Computed values

Na2AgPdF6 (P1, #1); DFT (r2SCAN); average palladium spin moment with its induced spin polarisation included: 1 μ_B
MgV(CO3)2 (R-3, #148); r²SCAN+U; average vanadium spin moment with its induced spin polarisation included: 3 μ_B
GdYF6 (P-6, #174); DFT (r2SCAN); average gadolinium spin moment with its induced spin polarisation included: 7 μ_B
V2NiGa (Immm, #71); DFT (r2SCAN) (remark: With all its spins parallel, the crystal lies 40 meV per spin above this order in r2SCAN, which is far less than in the model. So its spins don't follow the model, and none of these values can be relied on); average vanadium spin moment with its induced spin polarisation included: 1.39 μ_B
CrICl2 (C2/m, #12); r²SCAN+U+rVV10; average chromium spin moment with its induced spin polarisation included: 3 μ_B
Ba3SrOs2O9 (P-3m1, #164); DFT (r2SCAN); average osmium spin moment with its induced spin polarisation included: 2.49 μ_B
RbLiHgF6 (P312, #149); DFT (r2SCAN); average mercury spin moment with its induced spin polarisation included: 2 μ_B
FePaGe2O8 (I-4m2, #119); r²SCAN+U; average iron spin moment with its induced spin polarisation included: 5 μ_B
MnVF4 (Cmmm); r²SCAN+U; average manganese spin moment with its induced spin polarisation included: 5 μ_B; average vanadium spin moment with its induced spin polarisation included: 3 μ_B
tetragonal spinel copper manganite; DFT (r2SCAN); average manganese spin moment with its induced spin polarisation included: 3.49 μ_B
TaV2Au2 (I4/mmm, #139); DFT (r2SCAN) (remark: With all its spins parallel, the crystal lies 131 meV per spin above this order in r2SCAN, which is far less than in the model. So its spins don't follow the model, and none of these values can be relied on); average vanadium spin moment with its induced spin polarisation included: 1.77 μ_B
MgCo5MnO12 (P1, #1); r²SCAN+U+rVV10; average manganese spin moment with its induced spin polarisation included: 3 μ_B
CaFeRuAs2 (I-4m2, #119); DFT (r2SCAN); average iron spin moment with its induced spin polarisation included: 2.75 μ_B
RbCrS2 (R-3m); DFT (r2SCAN); average chromium spin moment with its induced spin polarisation included: 3 μ_B
Ir2VAl (P4/mmm, #123); DFT (r2SCAN); average vanadium spin moment with its induced spin polarisation included: 0.73 μ_B
CaMn(PO4)2 (P-3, #147); r²SCAN+U; average manganese spin moment with its induced spin polarisation included: 3 μ_B
Y3TcO7 (C2221, #20); DFT (r2SCAN); average technetium spin moment with its induced spin polarisation included: 1.91 μ_B
Cs2CrCl6 (P63mc); r²SCAN+U+rVV10; average chromium spin moment with its induced spin polarisation included: 2 μ_B
NiGaIO6 (P-31c); DFT (r2SCAN); average nickel spin moment with its induced spin polarisation included: 2 μ_B
Rb2CuV2O4(PO4)2 (P21/c, #14); r²SCAN+U; average copper spin moment with its induced spin polarisation included: 1 μ_B
AuGeF6 (P-1, #2); r²SCAN+rVV10; average gold spin moment with its induced spin polarisation included: 1 μ_B
PdPt3 (I4/mmm); DFT (r2SCAN); average palladium spin moment with its induced spin polarisation included: 0.25 μ_B
Li3Ni2CoO6 (C2/m, #12); r²SCAN+U; average nickel spin moment with its induced spin polarisation included: 1 μ_B
Tl2Cu2NiF6 (C2/m); r²SCAN+U; average nickel spin moment with its induced spin polarisation included: 2 μ_B
Ca2Co3O8 (P63mc); r²SCAN+U; average cobalt spin moment with its induced spin polarisation included: 1 μ_B
RuPt8 (I4/mmm); DFT (r2SCAN); average ruthenium spin moment with its induced spin polarisation included: 2.21 μ_B
Ba3CoON2 (P4/mmm); DFT (r2SCAN); average cobalt spin moment with its induced spin polarisation included: 3 μ_B
C5H9Br4FeN2 (P21, #4); r²SCAN+rVV10; average iron spin moment with its induced spin polarisation included: 5 μ_B
Ru2BrCl5 (Pmmn, #59); DFT (r2SCAN); average ruthenium spin moment with its induced spin polarisation included: 0.31 μ_B
Cs2GdYTe4 (P-3m1, #164); r²SCAN+rVV10; average gadolinium spin moment with its induced spin polarisation included: 7 μ_B
Sr2ScCrO6 (C2/m, #12); r²SCAN+U; average chromium spin moment with its induced spin polarisation included: 1 μ_B
gadolinium oxyfluoride (R-3m, #166); DFT (r2SCAN); average gadolinium spin moment with its induced spin polarisation included: 7 μ_B